Computed values

formula & space group & system & theory & remark & result \\
\hline
a-Ga-Zn-O (cation ratio Ga:Zn = 2:1) & - & O atom (neighbours Ga at 1.84 Å (which has 4 O), Ga at 1.88 Å (3 O), Zn at 1.94 Å (4 O); 2.94 Å from the defect) at an O vacancy (charge 0; the missing O was bonded to 3 Ga; nearest metals Ga at 1.4 Å, Ga at 1.9 Å, Ga at 2.7 Å, Zn at 3.2 Å and Ga at 3.5 Å), 1 eV broadening, energies calibrated against the measured ZnO peak & r²SCAN with a full core hole & such values missed their lab check; a learned potential made the glass & onset of the O K-edge absorption (where the cross-section reaches 0.25 Mb) 532.41 eV; centroid of the O K-edge absorption (over 528 to 548 eV) 538.92 eV; peak energy of the O K-edge absorption (1st of 2 peaks) 537.5 eV; peak energy of the O K-edge absorption (2nd of 2 peaks) 545.3 eV \\
hydroxylated monoclinic ZrO2(001) surface (7.5 bridging OH/nm²) & - & surface Zr atom (bonded to 6 O, and to N of the adsorbate; 1.0 Å below the adsorbate-free surface's top heavy atom) beside the adsorbed product of the step O-H* + O-Hf(C5H5)(NMe2)2* → (O)2Hf(C5H5)(NMe2)* + HNMe2 (earlier: HfCp(NMe2)3 binds at O-H and loses NMe2 as HNMe2), adsorbed at an areal density of 0.93/nm² & HSE06 ΔSCF on r²SCAN+rVV10 geometries & its lab check passed, but had no case like this; the product may have lower forms; less sure for a transition metal in a compound & core-level Zr 3d5/2 binding-energy shift (relative to the substrate's own line) -0.09 eV \\
monoclinic hafnium(IV) oxide & P2_1/c, monoclinic & C–Lu complex (C_O–Lu_Hf), lowest formation energy configuration for each q & DD-r²SCAN & not checked against measurements & lowest principal value of the elastic dipole (positive if it expands the crystal) (charge +3, Fermi level at the valence band top) 4.1 eV; middle principal value of the elastic dipole (positive if it expands the crystal) (charge +3, Fermi level at the valence band top) 13.7 eV; highest principal value of the elastic dipole (positive if it expands the crystal) (charge +3, Fermi level at the valence band top) 22.3 eV \\
reaction Hf(CH3O)(MeCp)2(NH2)* → Hf(CH3O)(MeCp)2(NH)* + H* on Hf/N-terminated HfN(100) & - & - & rev-vdW-DF2 & this method puts whole depositions too far uphill & reaction energy (each species adsorbed separately) 0.09 eV \\
polar orthorhombic (Pca21) Hf0.5Zr0.5O2 with Sr on 3.12% of the cation sites and compensating vacancies on 1.56% of the O sites & - & (001) thin film, in-plane biaxial strain -1%, one Zr16Hf15SrO63 quasirandom supercell, homogeneous ferroelectric switching along the Pbcm path in which O²⁻ penetrates the cation planes & r²SCAN+rVV10 & - & volume per cation site (at the transition state) 32.83 Å³; theoretical band gap (at the transition state) 3.90 eV \\
bare Au(111) & - & reaction N2H4 → NH2* + NH2* (dissociative adsorption), 1.16 nm² cell & r²SCAN+rVV10 & - & N-N distance at the transition state (a bond that the reaction breaks) 2.06 Å; lower bound on the transition state's imaginary frequency 405 cm-1 \\
zinc blende indium monophosphide & F-43m, cubic & Si–H complex (Si_In–H_i), charge 0, C3v symmetry, local vibrational mode: the 5th highest of 7, mostly of atoms other than the defect's H and Si, 2-fold degenerate, in a phonon gap & r²SCAN & its lab check passed, but had no case like this & harmonic wavenumber 286 cm-1 \\
a bilayer of MoSiGeN4 (N-Ge-N-Mo-N-Si-N from the bottom) on MoSi2N4 with its upper layer shifted 5/12 of the cell's long diagonal from AbBcBbA AbBcBbA stacking & - & sites lettered from the bottom, anions in capitals, strained to a common lattice, AbBcBbA BcCaCcB is at 1/3 & r²SCAN+rVV10 & not checked against measurements & energy relative to AbBcBbA BcCaCcB stacking 8.31 meV per unit cell; interlayer spacing between the facing atomic planes 2.957 Å; electrostatic potential step (vacuum above minus below) 663.2 mV \\